First-principles data

Within r2SCAN, the (11-20) facet of rhombohedral MgSc$_2$O [R3m] (9.6-Å-thick slab) is found to have a work function Φ of 3.22 eV.
The (010) facet of monoclinic NbWPd$_2$Si$_2$ [P2$_1$/m] (7.4-Å-thick slab) was studied in PBEsol, where its work function Φ equals 4.63 eV.
The (110) facet of monoclinic Sr$_3$Cu$_2$In$_4$ [C2/m] (17.2-Å-thick slab) was studied in PBEsol (remark: doubtful: the cells may differ in a second way, such as a distortion that only some of them made, so their differences needn't come from the stated change), where its work function Φ equals 3.26 eV.
The (110) surface of MoCr [Fd-3m] (8.5 Å film) was studied in r2SCAN, where its work function Φ equals 4.67 eV.
Within HSE06, the (001) facet of tetragonal AgCu [P4/nmm] (14.0-Å-thick slab) is found to have a work function Φ of 4.21 eV.
Within PBEsol, the (110) surface of Ta3W2Ru [P4/mmm] (9.0 Å film) is found to have a work function Φ of 4.76 eV.
Within r2SCAN, a (001) film of Ni2Al5 (about 10 Å thick, with In for the outermost Al) is found to have a work function Φ of 4.57 eV.
Within PBEsol, a thin film exposing the (0001) face of Pt$_2$Cu (t ≈ 13 Å, outermost Pt atoms replaced with Pd) is found to have a work function Φ of 5.33 eV.